SrS2 (strontium sulfide) (space group C2/c), P at the S position, substituted fraction x = 1/16 by r²SCAN+rVV10 => net spin moment of the cell 1 μB, largest spin moment on one atom 0.294 μB
In5P3Sb2 (space group C2), neutral P vacancy (site 2 of 2), 40-atom cell by r2SCAN => mean outward shift of the defect site's first shell of neighbours -0.297 Å, largest shift of a host atom 0.595 Å